Computed values

Within r²SCAN, Ge on C's site at the coherent twin boundary on (111) in SiC (F-43m) (a rotation twin, charge 0) is found to have a germanium Bader net charge at the nearest site to the fault plane of -2.17 e, a d_NN(Ge), site closest to fault plane of 2.163 angstrom, a Bader charge on Ge in the bulk-like region far from the fault of -2.19 e, a Ge nearest-neighbour distance far from the fault plane of 2.163 angstrom and a relaxation volume at a bulk-like site far from the fault plane of 16.7 Å3.

Within r²SCAN, germanium at the silicon position in TiSi2 (titanium disilicide) (Fddd) is found to have a Ge Bader charge of -0.65 e, a Ge site moment, m(Ge) of 0.0 μB, a defect relaxation volume of 2.7 Å3, a minimum Ge-Ti distance of 2.56 angstrom and a minimum Ge-Si distance of 2.57 angstrom.

A vacancy–hydrogen defect pair (Va_Si–H_i) in zinc-blende GeSi (F-43m) (an ordered alloy, charge -3) was studied in r²SCAN (remark: leaves out electrons in basins with no nucleus), where its q_Bader(Ge) for one atom 2.0 Å from the defect center equals -0.03 e, its q_Bader(Ge) for one atom 2.2 Å from the defect center equals -0.07 e, its Ge Bader charge averaged over 2 atoms located 2.3 Å from the center of the defect equals -0.10 e, its q_Bader(Si) for one atom 3.5 Å from the defect center equals 0.34 e, its Si Bader charge averaged over 2 atoms located 3.6 Å from the center of the defect equals 0.34 e and its Si Bader charge averaged over 2 atoms located 3.8 Å from the center of the defect equals 0.31 e.

Substitutional Ge on the N site at the (111) intrinsic stacking fault in BN (boron nitride) (F-43m) (charge -1) was studied in r²SCAN, where its germanium Bader net charge at the nearest site to the fault plane equals 0.36 e, its d_NN(Ge), site closest to fault plane equals 1.813 angstrom, its Bader charge on Ge in the bulk-like region far from the fault equals 0.37 e and its Ge nearest-neighbour distance far from the fault plane equals 1.807 angstrom.

an interstitial metal atom, Ge, in a-SiN:H with hydrogen concentration of 20 at.% (charge +2, mean over cells' lowest sites) was studied in r²SCAN (remark: the glass is a bond-switching model; the guest binds to a flaw of the glass in some cells), where its q_Bader(Ge) equals 1.17 e and its total spin magnetic moment equals 0 μB.

A Ge atom (in GeH2; bonded to 2 H, and to 2 Ir of the surface) of reacted GeH4 (split into GeH2 (on Ir) and 2 × H (on Ir)) on (2×2)-O_fcc/Ir(111) at θ_O = 0.25 (coverage 0.98 per nm²) was studied in r²SCAN on r²SCAN+rVV10 geometries (remark: other products may be lower), where its Bader charge on Ge in the ground state equals 1.03 e, its Bader charge of Ge with the core hole (hole charge included) equals 0.77 e and its ΔN_Bader of the adsorbate (core-hole state minus ground state, overestimates charge transfer) equals 1.07.

Within r²SCAN, a substitutional hafnium atom in diamond-cubic germanium (at the measured lattice, charge 0, atom: Ge with 3 Ge at 2.44 Å and 1 Hf at 2.60 Å, 2.6 Å from the defect) is found to have a ground-state Bader charge of Ge of -0.41 e and a Δq_Bader(Ge) relative to the pristine bulk of -0.41 e.

Vacancy-mediated migration of germanium in RuAl (ruthenium monoaluminide) (Pm-3m) (on Al's site, paired with a vacancy of Al) was studied in r²SCAN (remark: a structure wasn't relaxed in its final electronic state), where its net Bader charge of the Ge atom in the transition state equals 0.23 e, its m_Ge at the TS equals 0.0 μB, its relaxation volume ΔV_rel at the transition state equals 1.4 Å3, its minimum Ge-Ru distance at the transition state equals 2.54 angstrom and its minimum Ge-Al distance at the transition state equals 2.99 angstrom.

Within r²SCAN, GeTe (germanium(II) telluride) (R3m) (polar rhombohedral structure) is found to have a Bader charge of Ge (on the site beside 6 Te) of 0.40 e and a Bader charge of Te (on the site beside 6 Ge) of -0.40 e.

Within r²SCAN, C on O's site next to Ge on Zr's site in monoclinic ZrO2 (P21/c) (charge +2, on the O site with 3 Zr at 2.05 to 2.16 Å, atom: Ge with 3 O at 1.90 to 2.27 Å and 1 C at 1.94 Å, part of the defect) is found to have a ground-state Bader charge of Ge of 1.15 e.

Within r²SCAN, Ge_i in amorphous WN (relaxed from the largest voids, mean over sites) (remark: a learned potential made the glass) is found to have a q_Bader(Ge) at the lowest-barrier saddle point of 0.54 e, a Bader volume of Ge at the transition state of the easiest hop of 14.2 Å3, a Ge magmom at the transition state of the easiest hop of 0.0 μB and a distance between Ge and the closest neighboring atom at the saddle point of the lowest-barrier jump of 2.01 angstrom.

An arsenic–germanium defect pair (As_Si–Ge_Si) in α-quartz silicon(IV) oxide (P3_221) (charge -1, atom: Ge with 4 O at 1.72 to 1.75 Å, part of the defect) was studied in r²SCAN, where its ground-state Bader charge of Ge equals 2.56 e.